Calculated properties

- Mg4Te3Se in P-4m2, (114) surface: r²SCAN specific surface energy 0.4 J/m²
- As4S3 in Pnma, (210) surface: r2SCAN+rVV10 specific surface energy 0.2 J/m²
- MgMn8Si10O30(01-1) surface in P1, triclinic: r²SCAN specific surface energy 0.7 J/m²
- MoBe3(10-17) surface in R-3m, rhombohedral: r²SCAN specific surface energy 3.1 J/m²
- RbUO3(100) surface in Pm-3m, cubic: r²SCAN (remark: may be polar) specific surface energy 0.9 J/m²
- CaNi2GeSb(105) surface in I4mm, tetragonal, spin polarization neglected: r²SCAN specific surface energy 0.8 J/m²
- HfNb6Mo2(101) surface in C2/m, monoclinic: r²SCAN specific surface energy 2.5 J/m²
- MgAu7Al2 in I4/mmm, (105) surface: r²SCAN specific surface energy 1.0 J/m²